First-principles data

When covellite cupric sulfide [P6₃/mmc, hexagonal] is calculated with r²SCAN, the formation energy is -0.28 eV/atom. Measurements on it find a formation enthalpy of -53.1 kJ/mol (covellite, 298.15 K).

When lutetium stannate (Lu₂Sn₂O₇) [Fd3̄m, cubic] is calculated with r²SCAN, the formation energy is -2.79 eV/atom.

We ran r²SCAN on lanthanum(III) fluoride (LaF₃) [P6₃/mmc, hexagonal] and found that its formation energy is -4.49 eV/atom. In experiments on LaF3 (P-3c1), the formation enthalpy is -1700 kJ/mol.

We ran HSE06+D3 on cuprous iodide-IV and found that its formation energy is -0.27 eV/atom. As measured, CuI (F-43m) has a formation enthalpy of -67.8 kJ/mol (298.15 K).

We ran r²SCAN on SmOsIrP₂ (samarium osmium iridium phosphide) [P4/nmm, tetragonal] and found that its formation energy is -1.02 eV/atom.

When Cd₃ZnTe₄ (cadmium zinc telluride) [P4̄3m, cubic] is calculated with r2SCAN+rVV10, the formation energy is -0.39 eV/atom.

When Rb₃Ag₃As₂ (rubidium silver arsenide) [R3̄m, rhombohedral] is calculated with r2SCAN+rVV10, the formation energy is -0.42 eV/atom.

When KTlF₂ (potassium thallium fluoride) [P2₁/m, monoclinic] is calculated with r2SCAN+rVV10, the formation energy is -2.40 eV/atom.

We ran r²SCAN on BaTh2N3 [P-3m1] and found that its formation energy is -1.54 eV/atom.

We ran r2SCAN+rVV10 on platinum monoboride (PtB) [P6̄m2, hexagonal] and found that its formation energy is 0.09 eV/atom.

When Ca3 H2 La8 N9 [C2/m, monoclinic] is calculated with r2SCAN+rVV10, the formation energy is -1.37 eV/atom.

We ran r²SCAN on LaPt2Ge2 [P4/nmm] and found that its formation energy is -1.03 eV/atom.